- HfO2 (hafnium(IV) oxide) (Pca2_1, no. 29), complex formed by a nitrogen atom occupying an oxygen lattice site and a fluorine atom occupying an oxygen lattice site (N_O–F_O), ground-state configuration in each charge state: DFT-HSE06 (remark: not checked against measurements) change in defect formation energy at -1.5% volumetric strain under hydrostatic deformation, charge state 0 49 meV, change in defect formation energy at +1.5% volumetric strain under hydrostatic deformation, charge state 0 -46 meV, formation energy at -2% (001) biaxial strain relative to the unstrained crystal, q = 0 56 meV, formation energy at +2% (001) biaxial strain relative to the unstrained crystal, q = 0 -40 meV, strain-induced shift in formation energy for charge state q = 0, uniaxial stress along [100], ε = -1% 0 meV, strain-induced shift in formation energy for charge state q = 0, uniaxial stress along [100], ε = +1% 3 meV
- m-zirconium(IV) oxide, complex formed by an oxygen vacancy and a nitrogen atom occupying an oxygen lattice site (V_O–N_O), ground-state configuration in each charge state: DFT-HSE06 (remark: the supercell may bias an open shell's anisotropy; not checked against measurements) change in defect formation energy at -1.5% volumetric strain under hydrostatic deformation, charge state 0 5 meV, change in defect formation energy at +1.5% volumetric strain under hydrostatic deformation, charge state 0 4 meV, formation energy at -2% (001) biaxial strain relative to the unstrained crystal, q = 0 -8 meV, formation energy at +2% (001) biaxial strain relative to the unstrained crystal, q = 0 -18 meV, strain-induced shift in formation energy for charge state q = 0, uniaxial stress along [100], ε = -1% 8 meV, strain-induced shift in formation energy for charge state q = 0, uniaxial stress along [100], ε = +1% -8 meV
- wurtzite AlN (P63mc), Ge on Al's site next to O on N's site, in its lowest form at each charge: DFT-HSE06 (remark: not checked against measurements) change in defect formation energy at -1.5% volumetric strain under hydrostatic deformation, charge state 0 109 meV, change in defect formation energy at +1.5% volumetric strain under hydrostatic deformation, charge state 0 -109 meV, formation energy at -2% (001) biaxial strain relative to the unstrained crystal, q = 0 189 meV, formation energy at +2% (001) biaxial strain relative to the unstrained crystal, q = 0 -277 meV, change in defect formation energy at -1% strain under uniaxial stress along [100] for charge state 0, most favorable orientation -19 meV, change in defect formation energy at +1% strain under uniaxial stress along [100] for charge state 0, most favorable orientation -75 meV
- α-aluminum(III) oxide (R-3c, no. 167), iridium atom occupying an aluminum lattice site (Ir_Al), ground-state configuration in each charge state: DFT-HSE06 (remark: the supercell may bias an open shell's anisotropy; not checked against measurements) shift of the defect formation energy on -1.5% hydrostatic volume change, q = +1, Fermi level pinned at the valence band maximum 165 meV, shift of the defect formation energy on +1.5% hydrostatic volume change, q = +1, Fermi level pinned at the valence band maximum -157 meV, formation enthalpy change of the defect in charge state +1 with -2% equibiaxial strain in the (001) plane, Fermi energy at the valence-band edge 392 meV, formation enthalpy change of the defect in charge state +1 with +2% equibiaxial strain in the (001) plane, Fermi energy at the valence-band edge -177 meV, ΔE_form (-1% strain, uniaxial stress ∥ [100], q = +1, EF at VBM, most stable orientation) 67 meV, ΔE_form (+1% strain, uniaxial stress ∥ [100], q = +1, EF at VBM, most stable orientation) -36 meV
- β-Si3N4 (P63/m), C on N's site next to interstitial H, in its lowest form at each charge: DFT-HSE06 (remark: the pair may not be bound; not checked against measurements) shift of the defect formation energy on -1.5% hydrostatic volume change, q = +2, Fermi level pinned at the valence band maximum 98 meV, shift of the defect formation energy on +1.5% hydrostatic volume change, q = +2, Fermi level pinned at the valence band maximum -103 meV, formation enthalpy change of the defect in charge state +2 with +2% equibiaxial strain in the (001) plane, Fermi energy at the valence-band edge -698 meV, ΔE_form (-1% strain, uniaxial stress ∥ [100], q = +2, EF at VBM, most stable orientation) 94 meV, ΔE_form (+1% strain, uniaxial stress ∥ [100], q = +2, EF at VBM, most stable orientation) -94 meV
- 4H-carborundum, complex formed by an oxygen atom occupying a carbon lattice site and a carbon antisite on the silicon site (O_C–C_Si), ground-state configuration in each charge state: DFT-HSE06 (remark: not checked against measurements) shift of the defect formation energy on -1.5% hydrostatic volume change, q = +1, Fermi level pinned at the valence band maximum -178 meV, shift of the defect formation energy on +1.5% hydrostatic volume change, q = +1, Fermi level pinned at the valence band maximum 170 meV, formation enthalpy change of the defect in charge state +1 with -2% equibiaxial strain in the (001) plane, Fermi energy at the valence-band edge -226 meV, formation enthalpy change of the defect in charge state +1 with +2% equibiaxial strain in the (001) plane, Fermi energy at the valence-band edge 305 meV, ΔE_form (-1% strain, uniaxial stress ∥ [100], q = +1, EF at VBM, most stable orientation) -110 meV, ΔE_form (+1% strain, uniaxial stress ∥ [100], q = +1, EF at VBM, most stable orientation) 20 meV
- wurtzite BeO (P63mc), vacancy of O next to a vacancy of O, in its lowest form at each charge: DFT-HSE06 (remark: not checked against measurements) shift of the defect formation energy on -1.5% hydrostatic volume change, q = +2, Fermi level pinned at the valence band maximum 65 meV, shift of the defect formation energy on +1.5% hydrostatic volume change, q = +2, Fermi level pinned at the valence band maximum -77 meV, formation enthalpy change of the defect in charge state +2 with -2% equibiaxial strain in the (001) plane, Fermi energy at the valence-band edge 154 meV, formation enthalpy change of the defect in charge state +2 with +2% equibiaxial strain in the (001) plane, Fermi energy at the valence-band edge -72 meV, ΔE_form (-1% strain, uniaxial stress ∥ [100], q = +2, EF at VBM, most stable orientation) 20 meV, ΔE_form (+1% strain, uniaxial stress ∥ [100], q = +2, EF at VBM, most stable orientation) -11 meV
- BN (F-43m), Cu on B's site, in its lowest form at each charge: DFT-HSE06 (remark: not checked against measurements) shift of the defect formation energy on -1.5% hydrostatic volume change, q = -1, Fermi level pinned at the valence band maximum 361 meV, shift of the defect formation energy on +1.5% hydrostatic volume change, q = -1, Fermi level pinned at the valence band maximum -353 meV, formation energy relative to the unstrained crystal at -2% biaxial strain in the (001) plane, most stable orientation, defect charge -1, Fermi energy at the valence band edge 562 meV, formation energy relative to the unstrained crystal at +2% biaxial strain in the (001) plane, most stable orientation, defect charge -1, Fermi energy at the valence band edge -1061 meV, ΔE_form (-1% strain, uniaxial stress ∥ [110], q = -1, EF at VBM, most stable orientation) 95 meV, ΔE_form (+1% strain, uniaxial stress ∥ [110], q = -1, EF at VBM, most stable orientation) -273 meV
- β-gallium sesquioxide, sodium atom occupying a gallium lattice site (Na_Ga), ground-state configuration in each charge state: DFT-HSE06 (remark: not checked against measurements) change in defect formation energy at -1.5% volumetric strain under hydrostatic deformation, charge state 0 145 meV, change in defect formation energy at +1.5% volumetric strain under hydrostatic deformation, charge state 0 -154 meV, formation energy at -2% (001) biaxial strain relative to the unstrained crystal, q = 0 228 meV, formation energy at +2% (001) biaxial strain relative to the unstrained crystal, q = 0 -274 meV, strain-induced shift in formation energy for charge state q = 0, uniaxial stress along [100], ε = -1% -29 meV, strain-induced shift in formation energy for charge state q = 0, uniaxial stress along [100], ε = +1% 30 meV
- diamond cubic Si (Fd-3m), Sb on Si's site next to interstitial H, in its lowest form at each charge: DFT-HSE06 change in defect formation energy at -1.5% volumetric strain under hydrostatic deformation, charge state 0 122 meV, change in defect formation energy at +1.5% volumetric strain under hydrostatic deformation, charge state 0 -120 meV, formation energy relative to the unstrained crystal at -2% biaxial strain in the (001) plane, most stable orientation, defect charge 0 198 meV, formation energy relative to the unstrained crystal at +2% biaxial strain in the (001) plane, most stable orientation, defect charge 0 -207 meV, change in defect formation energy at -1% strain under uniaxial stress along [110] for charge state 0, most favorable orientation 40 meV, change in defect formation energy at +1% strain under uniaxial stress along [110] for charge state 0, most favorable orientation -55 meV
- InGaZnO4 (indium gallium zinc oxide) (P2/m, no. 10), lithium atom occupying a zinc lattice site (Li_Zn), cations ordered, energetically most favourable configuration at each charge: DFT-HSE06 (remark: the supercell may bias an open shell's anisotropy; not checked against measurements) shift of the defect formation energy on -1.5% hydrostatic volume change, q = +1, Fermi level pinned at the valence band maximum 38 meV, shift of the defect formation energy on +1.5% hydrostatic volume change, q = +1, Fermi level pinned at the valence band maximum -48 meV, formation enthalpy change of the defect in charge state +1 with -2% equibiaxial strain in the (001) plane, Fermi energy at the valence-band edge -72 meV, formation enthalpy change of the defect in charge state +1 with +2% equibiaxial strain in the (001) plane, Fermi energy at the valence-band edge 88 meV, change in defect formation energy at -1% strain under uniaxial stress along [100], charge state +1, Fermi level at the VBM -2 meV, change in defect formation energy at +1% strain under uniaxial stress along [100], charge state +1, Fermi level at the VBM 0 meV
- hexagonal lanthanum sesquioxide, interstitial hydrogen (H_i), ground-state configuration in each charge state: DFT-HSE06 (remark: not checked against measurements) shift of the defect formation energy on -1.5% hydrostatic volume change, q = +1, Fermi level pinned at the valence band maximum 66 meV, shift of the defect formation energy on +1.5% hydrostatic volume change, q = +1, Fermi level pinned at the valence band maximum -68 meV, formation enthalpy change of the defect in charge state +1 with -2% equibiaxial strain in the (001) plane, Fermi energy at the valence-band edge 194 meV, formation enthalpy change of the defect in charge state +1 with +2% equibiaxial strain in the (001) plane, Fermi energy at the valence-band edge -100 meV, ΔE_form (-1% strain, uniaxial stress ∥ [100], q = +1, EF at VBM, most stable orientation) 32 meV, ΔE_form (+1% strain, uniaxial stress ∥ [100], q = +1, EF at VBM, most stable orientation) -28 meV
- theta-tantalum(III) nitride (P-6m2, no. 187), silicon atom occupying a nitrogen lattice site (Si_N): DFT-PBEsol (remark: not checked against measurements) hydrostatic strain-induced shift in formation energy at ΔV/V = -1.5% 401 meV, hydrostatic strain-induced shift in formation energy at ΔV/V = +1.5% -393 meV, ΔEf at -2% biaxial strain in the (001) plane 815 meV, ΔEf at +2% biaxial strain in the (001) plane -829 meV, strain-induced shift in formation energy, uniaxial stress along [100], ε = -1% 144 meV, strain-induced shift in formation energy, uniaxial stress along [100], ε = +1% -146 meV
- bixbyite diindium trioxide, chromium atom occupying an indium lattice site (Cr_In), ground-state configuration in each charge state: DFT-HSE06 (remark: the supercell may bias an open shell's anisotropy; not checked against measurements) shift of the defect formation energy on -1.5% hydrostatic volume change, q = +2, Fermi level pinned at the valence band maximum -112 meV, shift of the defect formation energy on +1.5% hydrostatic volume change, q = +2, Fermi level pinned at the valence band maximum 99 meV, formation energy relative to the unstrained crystal at -2% biaxial strain in the (001) plane, most stable orientation, defect charge +2, Fermi energy at the valence band edge -128 meV, formation energy relative to the unstrained crystal at +2% biaxial strain in the (001) plane, most stable orientation, defect charge +2, Fermi energy at the valence band edge 120 meV, ΔE_form (-1% strain, uniaxial stress ∥ [110], q = +2, EF at VBM, most stable orientation) -24 meV, ΔE_form (+1% strain, uniaxial stress ∥ [110], q = +2, EF at VBM, most stable orientation) 4 meV
- osbornite (titanium(III) nitride), sulfur atom occupying a nitrogen lattice site (S_N): DFT-PBEsol (remark: not checked against measurements) hydrostatic strain-induced shift in formation energy at ΔV/V = -1.5% 301 meV, hydrostatic strain-induced shift in formation energy at ΔV/V = +1.5% -294 meV, ΔEf at -2% biaxial strain in the (001) plane 686 meV, ΔEf at +2% biaxial strain in the (001) plane -589 meV, strain-induced shift in formation energy, uniaxial stress along [100], ε = -1% 139 meV, strain-induced shift in formation energy, uniaxial stress along [100], ε = +1% -125 meV
- HfZrO4 (hafnium zirconate) (Pc, no. 7), magnesium atom occupying a hafnium lattice site (Mg_Hf), ordered alloy, lowest-energy configuration for each charge state: DFT-HSE06 (remark: the supercell may bias an open shell's anisotropy; not checked against measurements) shift of the defect formation energy on -1.5% hydrostatic volume change, q = -1, Fermi level pinned at the valence band maximum 23 meV, shift of the defect formation energy on +1.5% hydrostatic volume change, q = -1, Fermi level pinned at the valence band maximum -29 meV, formation enthalpy change of the defect in charge state -1 with -2% equibiaxial strain in the (001) plane, Fermi energy at the valence-band edge -91 meV, formation enthalpy change of the defect in charge state -1 with +2% equibiaxial strain in the (001) plane, Fermi energy at the valence-band edge 8 meV, change in defect formation energy at -1% strain under uniaxial stress along [100], charge state -1, Fermi level at the VBM -38 meV, change in defect formation energy at +1% strain under uniaxial stress along [100], charge state -1, Fermi level at the VBM 26 meV
- wurtzite gallium mononitride (P6_3mc, no. 186), complex formed by interstitial fluorine and a phosphorus atom occupying a nitrogen lattice site (F_i–P_N), ground-state configuration in each charge state: DFT-HSE06 (remark: not checked against measurements) shift of the defect formation energy on -1.5% hydrostatic volume change, q = +1, Fermi level pinned at the valence band maximum 412 meV, shift of the defect formation energy on +1.5% hydrostatic volume change, q = +1, Fermi level pinned at the valence band maximum -402 meV, formation enthalpy change of the defect in charge state +1 with -2% equibiaxial strain in the (001) plane, Fermi energy at the valence-band edge 792 meV, formation enthalpy change of the defect in charge state +1 with +2% equibiaxial strain in the (001) plane, Fermi energy at the valence-band edge -618 meV, ΔE_form (-1% strain, uniaxial stress ∥ [100], q = +1, EF at VBM, most stable orientation) 153 meV, ΔE_form (+1% strain, uniaxial stress ∥ [100], q = +1, EF at VBM, most stable orientation) -127 meV
- α-quartz silicon(IV) oxide (P3_221, no. 154), complex formed by an oxygen vacancy and a fluorine atom occupying an oxygen lattice site (V_O–F_O), ground-state configuration in each charge state: DFT-HSE06 (remark: not checked against measurements) shift of the defect formation energy on -1.5% hydrostatic volume change, q = +1, Fermi level pinned at the valence band maximum -51 meV, shift of the defect formation energy on +1.5% hydrostatic volume change, q = +1, Fermi level pinned at the valence band maximum 56 meV, formation enthalpy change of the defect in charge state +1 with -2% equibiaxial strain in the (001) plane, Fermi energy at the valence-band edge -134 meV, formation enthalpy change of the defect in charge state +1 with +2% equibiaxial strain in the (001) plane, Fermi energy at the valence-band edge 170 meV, ΔE_form (-1% strain, uniaxial stress ∥ [100], q = +1, EF at VBM, most stable orientation) -68 meV, ΔE_form (+1% strain, uniaxial stress ∥ [100], q = +1, EF at VBM, most stable orientation) 18 meV
- CsCl-type ruthenium monoaluminide, zinc atom occupying an aluminum lattice site (Zn_Al): DFT-PBEsol (remark: not checked against measurements) hydrostatic strain-induced shift in formation energy at ΔV/V = -1.5% -1 meV, hydrostatic strain-induced shift in formation energy at ΔV/V = +1.5% 0 meV, ΔEf at -2% biaxial strain in the (001) plane -13 meV, ΔEf at +2% biaxial strain in the (001) plane -11 meV, strain-induced shift in formation energy, uniaxial stress along [100], ε = -1% -2 meV, strain-induced shift in formation energy, uniaxial stress along [100], ε = +1% -1 meV
- diamond-cubic germanium (Fd-3m, no. 227), substitutional magnesium atom (Mg_Ge), ground-state configuration in each charge state: DFT-HSE06 shift of the defect formation energy on -1.5% hydrostatic volume change, q = -1, Fermi level pinned at the valence band maximum 77 meV, shift of the defect formation energy on +1.5% hydrostatic volume change, q = -1, Fermi level pinned at the valence band maximum -78 meV, formation energy relative to the unstrained crystal at -2% biaxial strain in the (001) plane, most stable orientation, defect charge -1, Fermi energy at the valence band edge -36 meV, formation energy relative to the unstrained crystal at +2% biaxial strain in the (001) plane, most stable orientation, defect charge -1, Fermi energy at the valence band edge -368 meV, ΔE_form (-1% strain, uniaxial stress ∥ [110], q = -1, EF at VBM, most stable orientation) -73 meV, ΔE_form (+1% strain, uniaxial stress ∥ [110], q = -1, EF at VBM, most stable orientation) -100 meV
- HfSiO4 (hafnium(IV) silicate) (I4_1/amd, no. 141), silicon antisite on the hafnium site (Si_Hf), ground-state configuration in each charge state: DFT-HSE06 (remark: not checked against measurements) shift of the defect formation energy on -1.5% hydrostatic volume change, q = -2, Fermi level pinned at the valence band maximum 218 meV, shift of the defect formation energy on +1.5% hydrostatic volume change, q = -2, Fermi level pinned at the valence band maximum -240 meV, formation enthalpy change of the defect in charge state -2 with -2% equibiaxial strain in the (001) plane, Fermi energy at the valence-band edge 304 meV, formation enthalpy change of the defect in charge state -2 with +2% equibiaxial strain in the (001) plane, Fermi energy at the valence-band edge -429 meV, ΔE_form (-1% strain, uniaxial stress ∥ [100], q = -2, EF at VBM, most stable orientation) 72 meV, ΔE_form (+1% strain, uniaxial stress ∥ [100], q = -2, EF at VBM, most stable orientation) -102 meV
- Rh (Fm-3m), Ti on Rh's site: DFT-PBEsol (remark: this method missed its lab check) hydrostatic strain-induced shift in formation energy at ΔV/V = -1.5% 28 meV, hydrostatic strain-induced shift in formation energy at ΔV/V = +1.5% -29 meV, ΔEf at -2% biaxial strain in the (111) plane 47 meV, ΔEf at +2% biaxial strain in the (111) plane -64 meV, strain-induced shift in formation energy, uniaxial stress along [100], ε = -1% 5 meV, strain-induced shift in formation energy, uniaxial stress along [100], ε = +1% -9 meV
- zinc-blende gallium monophosphide, phosphorus antisite on the gallium site (P_Ga), ground-state configuration in each charge state: DFT-HSE06 (remark: not checked against measurements) shift of the defect formation energy on -1.5% hydrostatic volume change, q = +1, Fermi level pinned at the valence band maximum -1 meV, shift of the defect formation energy on +1.5% hydrostatic volume change, q = +1, Fermi level pinned at the valence band maximum -2 meV, formation energy relative to the unstrained crystal at -2% biaxial strain in the (001) plane, most stable orientation, defect charge +1, Fermi energy at the valence band edge 52 meV, formation energy relative to the unstrained crystal at +2% biaxial strain in the (001) plane, most stable orientation, defect charge +1, Fermi energy at the valence band edge 111 meV, ΔE_form (-1% strain, uniaxial stress ∥ [110], q = +1, EF at VBM, most stable orientation) 28 meV, ΔE_form (+1% strain, uniaxial stress ∥ [110], q = +1, EF at VBM, most stable orientation) -4 meV
- C-type yttrium sesquioxide, oxygen divacancy (V_O–V_O), ground-state configuration in each charge state: DFT-HSE06 (remark: the supercell may bias an open shell's anisotropy; not checked against measurements) shift of the defect formation energy on -1.5% hydrostatic volume change, q = +1, Fermi level pinned at the valence band maximum 18 meV, shift of the defect formation energy on +1.5% hydrostatic volume change, q = +1, Fermi level pinned at the valence band maximum -30 meV, formation energy relative to the unstrained crystal at -2% biaxial strain in the (001) plane, most stable orientation, defect charge +1, Fermi energy at the valence band edge -6 meV, formation energy relative to the unstrained crystal at +2% biaxial strain in the (001) plane, most stable orientation, defect charge +1, Fermi energy at the valence band edge -45 meV, ΔE_form (-1% strain, uniaxial stress ∥ [110], q = +1, EF at VBM, most stable orientation) -21 meV, ΔE_form (+1% strain, uniaxial stress ∥ [110], q = +1, EF at VBM, most stable orientation) -14 meV
- rock-salt tantalum(IV) carbide (Fm-3m, no. 225), aluminum atom occupying a tantalum lattice site (Al_Ta): DFT-PBEsol (remark: not checked against measurements) hydrostatic strain-induced shift in formation energy at ΔV/V = -1.5% -83 meV, hydrostatic strain-induced shift in formation energy at ΔV/V = +1.5% 74 meV, ΔEf at -2% biaxial strain in the (001) plane -243 meV, ΔEf at +2% biaxial strain in the (001) plane 122 meV, strain-induced shift in formation energy, uniaxial stress along [100], ε = -1% -46 meV, strain-induced shift in formation energy, uniaxial stress along [100], ε = +1% 29 meV
- cubic titanium(IV) carbide, tantalum atom occupying a titanium lattice site (Ta_Ti): DFT-PBEsol (remark: not checked against measurements) hydrostatic strain-induced shift in formation energy at ΔV/V = -1.5% 62 meV, hydrostatic strain-induced shift in formation energy at ΔV/V = +1.5% -57 meV, ΔEf at -2% biaxial strain in the (001) plane 148 meV, ΔEf at +2% biaxial strain in the (001) plane -98 meV, strain-induced shift in formation energy, uniaxial stress along [100], ε = -1% 28 meV, strain-induced shift in formation energy, uniaxial stress along [100], ε = +1% -22 meV
- zinc-blende GaAs (F-43m), interstitial As, in its lowest form at each charge: DFT-HSE06 shift of the defect formation energy on -1.5% hydrostatic volume change, q = -1, Fermi level pinned at the valence band maximum 188 meV, shift of the defect formation energy on +1.5% hydrostatic volume change, q = -1, Fermi level pinned at the valence band maximum -185 meV, formation energy relative to the unstrained crystal at -2% biaxial strain in the (001) plane, most stable orientation, defect charge -1, Fermi energy at the valence band edge 10 meV, formation energy relative to the unstrained crystal at +2% biaxial strain in the (001) plane, most stable orientation, defect charge -1, Fermi energy at the valence band edge -579 meV, ΔE_form (-1% strain, uniaxial stress ∥ [110], q = -1, EF at VBM, most stable orientation) -34 meV, ΔE_form (+1% strain, uniaxial stress ∥ [110], q = -1, EF at VBM, most stable orientation) -142 meV